Computed values

monoclinic HfO$_{2}$, pair made of Ba substituting for Hf and C substituting for O ($\mathrm{Ba_{Hf}}$–$\mathrm{C_{O}}$), charge +1, spin 1/2, on the O site with 3 Hf at a mean 2.08 Å, about C1 symmetry, nucleus: O with 4 Hf at 2.09 to 2.25 Å, 2.62 Å from the atom with the most spin by r2SCAN on HSE06 geometries (remark: this charge is never the stable one; in a test radical the isotropic part was over 25% off the all-electron value) → isotropic hyperfine interaction with the oxygen-17 nucleus -13.9 MHz, anisotropic ¹⁷O hyperfine coupling constant b (A∥ = a + 2b) -3.26 MHz
monoclinic ZrO$_{2}$ in P2$_{1}$/c, #14, Tc substituting for Zr ($\mathrm{Tc_{Zr}}$), charge 0, spin 3/2, about C1 symmetry, nucleus: O with 1 Tc at 1.94 Å and 2 Zr at 2.07 to 2.18 Å, 1.94 Å from the atom with the most spin by r2SCAN on HSE06 geometries (remark: in a test radical the isotropic part was over 25% off the all-electron value) → isotropic hyperfine interaction with the oxygen-17 nucleus -5.08 MHz, anisotropic ¹⁷O hyperfine coupling constant b (A∥ = a + 2b) 3.38 MHz
theta-Al$_{2}$O$_{3}$, pair made of Mg substituting for Al and a H interstitial ($\mathrm{Mg_{Al}}$–$\mathrm{H_{i}}$), charge -1, spin 1/2, on the Al site with 6 O at a mean 1.93 Å, about C1 symmetry, nucleus: O with 3 Al at 1.76 to 1.82 Å, 2.52 Å from the atom with the most spin by DD-PBE0 on HSE06 geometries (remark: this charge is never the stable one) → isotropic hyperfine interaction with the oxygen-17 nucleus -39.2 MHz, anisotropic ¹⁷O hyperfine coupling constant b (A∥ = a + 2b) -6.81 MHz, ¹⁷O quadrupolar coupling constant C$_{Q}$ 3.53 MHz, spin density integrated over the atom's Voronoi cell 0.041 electrons
HfZrO4 in Pc, C on O's site next to C on O's site, polar orthorhombic phase, Hf and Zr in alternate (001) planes, charge -1, spin 1/2, on the O site with 2 Hf and 2 Zr at a mean 2.19 Å and the O site with 2 Hf and 2 Zr at a mean 2.19 Å, about C1 symmetry, nucleus: O with 2 Hf at 2.12 to 2.23 Å and 2 Zr at 2.17 to 2.24 Å, 2.85 Å from the atom with the most spin by DD-PBE0 on HSE06 geometries (remark: this charge is never the stable one) → isotropic hyperfine interaction with the oxygen-17 nucleus -5.96 MHz, anisotropic ¹⁷O hyperfine coupling constant b (A∥ = a + 2b) -1.57 MHz, ¹⁷O quadrupolar coupling constant C$_{Q}$ -1.32 MHz, spin density integrated over the atom's Voronoi cell 0.011 electrons
rutile TiO2 in P42/mnm, Cr on Ti's site, charge -1, spin 3/2, about D2h symmetry, nucleus: O with 2 Ti at 1.91 Å and 1 Cr at 1.99 Å, 1.99 Å from the atom with the most spin, mean of 2 alike by hybrid DFT (HSE06) → isotropic hyperfine interaction with the oxygen-17 nucleus 4.09 MHz, anisotropic ¹⁷O hyperfine coupling constant b (A∥ = a + 2b) 0.42 MHz, ¹⁷O quadrupolar coupling constant C$_{Q}$ -2.19 MHz, quadrupolar asymmetry parameter η$_{Q}$ 0.74, spin density integrated over the atom's Voronoi cell 0.011 electrons, s-orbital spin population in the atom's PAW sphere -0.002 electrons
ZrSiO$_{4}$ in I4$_{1}$/amd, #141, pair made of F substituting for O and a H interstitial ($\mathrm{F_{O}}$–$\mathrm{H_{i}}$), charge -1, spin 1/2, about C1 symmetry, nucleus: O with 1 Si at 1.61 Å and 2 Zr at 2.20 to 2.23 Å, 2.23 Å from the atom with the most spin by hybrid DFT (HSE06) → isotropic hyperfine interaction with the oxygen-17 nucleus 3.82 MHz, anisotropic ¹⁷O hyperfine coupling constant b (A∥ = a + 2b) -1.80 MHz, spin density integrated over the atom's Voronoi cell 0.036 electrons, s-orbital spin population in the atom's PAW sphere -0.001 electrons, PAW-sphere p spin population of the atom 0.002 electrons
bixbyite Y$_{2}$O$_{3}$, Sb substituting for Y ($\mathrm{Sb_{Y}}$), charge +1, spin 1/2, on the Y site with 6 O at a mean 2.28 Å, about C3 symmetry, nucleus: O with 1 Sb at 2.12 Å and 3 Y at 2.32 to 2.40 Å, 2.12 Å from the atom with the most spin, mean of 3 alike by PBEsol on HSE06 geometries (remark: this charge is never the stable one) → isotropic hyperfine interaction with the oxygen-17 nucleus -45.5 MHz, anisotropic ¹⁷O hyperfine coupling constant b (A∥ = a + 2b) -11.3 MHz, ¹⁷O quadrupolar coupling constant C$_{Q}$ -4.27 MHz, spin density integrated over the atom's Voronoi cell 0.081 electrons
zircon-type HfSiO$_{4}$, pair made of La substituting for Hf and La substituting for Hf ($\mathrm{La_{Hf}}$–$\mathrm{La_{Hf}}$), charge -1, spin 1/2, about C2h symmetry, nucleus: O with 1 Si at 1.61 Å, 1 Hf at 2.16 Å and 1 La at 2.27 Å, 4.18 Å from the atom with the most spin, mean of 2 alike by r2SCAN on HSE06 geometries (remark: in a test radical the isotropic part was over 25% off the all-electron value) → isotropic hyperfine interaction with the oxygen-17 nucleus -10.2 MHz, anisotropic ¹⁷O hyperfine coupling constant b (A∥ = a + 2b) -9.99 MHz
bixbyite In$_{2}$O$_{3}$ in Ia$\bar{3}$, #206, pair made of Mg substituting for In and N substituting for O ($\mathrm{Mg_{In}}$–$\mathrm{N_{O}}$), charge +2, spin 1, on the In site with 6 O at a mean 2.19 Å, about C1 symmetry, nucleus: O with 4 In at 2.16 to 2.23 Å, 2.84 Å from the atom with the most spin by r2SCAN on HSE06 geometries (remark: in a test radical the isotropic part was over 25% off the all-electron value) → isotropic hyperfine interaction with the oxygen-17 nucleus -4.99 MHz, anisotropic ¹⁷O hyperfine coupling constant b (A∥ = a + 2b) -2.08 MHz
β-Ga$_{2}$O$_{3}$, pair made of Mg substituting for Ga and Mg substituting for Ga ($\mathrm{Mg_{Ga}}$–$\mathrm{Mg_{Ga}}$), charge +1, spin 3/2, on the Ga site with 6 O at a mean 2.00 Å and the Ga site with 6 O at a mean 2.00 Å, about C1 symmetry, nucleus: O with 2 Ga at 1.90 Å and 1 Mg at 2.11 Å, 4.93 Å from the atom with the most spin by hybrid DFT (HSE06) → isotropic hyperfine interaction with the oxygen-17 nucleus -22.6 MHz, anisotropic ¹⁷O hyperfine coupling constant b (A∥ = a + 2b) -33.9 MHz, ¹⁷O quadrupolar coupling constant C$_{Q}$ -8.41 MHz, quadrupolar asymmetry parameter η$_{Q}$ 0.42, spin density integrated over the atom's Voronoi cell 0.644 electrons, s-orbital spin population in the atom's PAW sphere 0.013 electrons
α-quartz SiO2 in P3221, Ge on Si's site next to Zr on Si's site, charge -1, spin 1/2, about C1 symmetry, nucleus: O with 1 Si at 1.59 Å and 1 Ge at 1.81 Å, 1.81 Å from the atom with the most spin by DD-PBE0 on HSE06 geometries (remark: a lower, rearranged state exists) → isotropic hyperfine interaction with the oxygen-17 nucleus -50.2 MHz, anisotropic ¹⁷O hyperfine coupling constant b (A∥ = a + 2b) -6.95 MHz, ¹⁷O quadrupolar coupling constant C$_{Q}$ -5.42 MHz, spin density integrated over the atom's Voronoi cell 0.043 electrons
hexagonal La$_{2}$O$_{3}$ in P$\bar{3}$m1, #164, Zn substituting for La ($\mathrm{Zn_{La}}$), charge +1, spin 1, about Cs symmetry, nucleus: O with 5 La at 2.70 to 2.78 Å and 4 O at 2.95 to 3.11 Å, with the most spin, mean of 2 alike by PBEsol on HSE06 geometries (remark: a lower, rearranged state exists) → isotropic hyperfine interaction with the oxygen-17 nucleus -9.85 MHz, anisotropic ¹⁷O hyperfine coupling constant b (A∥ = a + 2b) -40.0 MHz, ¹⁷O quadrupolar coupling constant C$_{Q}$ -9.49 MHz, spin density integrated over the atom's Voronoi cell 0.580 electrons
rutile SnO$_{2}$, pair made of Al substituting for Sn and Ta substituting for Sn ($\mathrm{Al_{Sn}}$–$\mathrm{Ta_{Sn}}$), charge +1, spin 1/2, about Cs symmetry, nucleus: O with 1 Al at 1.93 Å and 2 Sn at 2.10 Å, 2.7 Å from the atom with the most spin, mean of 2 alike by hybrid DFT (HSE06) → isotropic hyperfine interaction with the oxygen-17 nucleus -7.09 MHz, anisotropic ¹⁷O hyperfine coupling constant b (A∥ = a + 2b) -7.83 MHz, ¹⁷O quadrupolar coupling constant C$_{Q}$ 5.99 MHz, quadrupolar asymmetry parameter η$_{Q}$ 0.09, spin density integrated over the atom's Voronoi cell 0.043 electrons, s-orbital spin population in the atom's PAW sphere 0.001 electrons